Calculated properties

orthorhombic Ba$_2$Pd (Pnnm) by DFT-r2SCAN => volume 45.0 A^3/atom
tetragonal Ca$_5$Pd$_2$Bi (I4/mcm) by DFT-r2SCAN => volume 28.6 A^3/atom